Calculated properties

formula	symmetry	functional	result
trigonal Ce₂H₂IBr₃	P3m1	hybrid DFT (HSE06)	computed energy gap 4.06 eV
monoclinic V₂CoRhGe₂	Pm	DFT (r2SCAN)	me* 0.48 m₀
tetragonal BaNiRuAs₂	I4̄m2	DFT (r2SCAN)	number of electrons in occupied 4s states per As atom 1.7; DOS-weighted average of E − EF over occupied As 4s states -11.85 eV; number of electrons in occupied 4p states per As atom 3.9; DOS-weighted average of E − EF over occupied As 4p states -4.08 eV
orthorhombic Cs₂VF₆	Immm	r2SCAN+U	rigidity modulus 5.0 GPa; Young modulus 13.7 GPa; negative ratio of transverse to axial strain 0.37; D_calc 3.94 g cm⁻³; bulk modulus B 17.9 GPa; universal elastic anisotropy index 2.0
triclinic Li₂WSi₂O₇	P1̄	r2SCAN+U	convex hull distance ΔE_hull 65 meV per atom; D_calc 4.59 g cm⁻³
monoclinic Sr₂HoIrO₆	C2/m	DFT (r2SCAN)	abs(ms) on Ir (SOC, no 4f moments) 0.76 μ_B; net non-4f spin moment including spin–orbit interaction 1.75 μB per formula unit
tetragonal Cs₂PtBr₂Cl₄	I4/mmm	r2SCAN+rVV10	ΔEf -1.47 eV per atom
tetragonal Ca₂InGe₂	P4/mbm	DFT (r2SCAN)	Ca 3d PDOS at EF (states/eV/Ca atom) 0.34; In 5s PDOS at EF (states/eV/In atom) 0.11; In 5p PDOS at EF (states/eV/In atom) 0.27; Ge 4s PDOS at EF (states/eV/Ge atom) 0.032; Ge 4p PDOS at EF (states/eV/Ge atom) 0.39